Simulation summary

BaCaCuAg [Amm2] by r2SCAN => density 4.836 g/cm³, mean distance to the nearest neighbour 2.943 Å, lattice constant a 4.568 Å, lattice constant b 4.466 Å, lattice constant c 11.74 Å, mean distance from the Cu site to its 9 nearest neighbours 3.175 Å
K2InBiI6 [R-3, #148] by PBEsol => shear modulus (Hill average) 4.48 GPa, Young's modulus (Hill average) 12.08 GPa, elastic constant C11 19.00 GPa, elastic constant C12 10.48 GPa, elastic constant C13 11.51 GPa
V$_{4}$InC$_{2}$As [P-6m2] by HSE06 => density of states within about 0.2 eV of the Fermi level 0.445 states/eV per atom
TaCu3 [P-6m2] by EAM (force field) (remark: without LO-TO splitting) => highest zone-center phonon frequency 244 cm⁻¹
BeHg$_{3}$S$_{4}$ [P-43m] by HSE06 => density 6.843 g/cm³, mean distance to the nearest neighbour 2.299 Å, lattice constant a 5.639 Å, mean distance from the Be site to its 4 nearest neighbours 2.144 Å
HfZr2 [P-6m2] by vdW-DF3-opt1 => formation energy 0.0 eV per atom
Cs$_{2}$TaOBr$_{5}$ [I4mm] by TM => volume 33 Å³ per atom
HfZr$_{3}$C$_{4}$ [Pm-3m] by LDA (remark: doubtful: it includes the strain energy of another functional's geometry) => formation energy -1.0 eV per atom
MoWB [Cmcm] by PET-MAD-S 1.6 (machine-learned potential) => lowest optical phonon at the zone centre (negative if imaginary) 122.4 cm⁻¹
In$_{4}$BSb$_{5}$ [Imm2], -0.5% biaxial strain in the (001) plane by r2SCAN => volume 31 Å³ per atom
Al4P2AsSb [P-4m2] by r2SCAN => mean electron effective mass 0.28 electron masses
InGa$_{5}$NPBi$_{4}$ [Pmm2] by MACE-MPA-0 (machine-learned potential) => lowest optical phonon at the zone centre (negative if imaginary) 32.47 cm⁻¹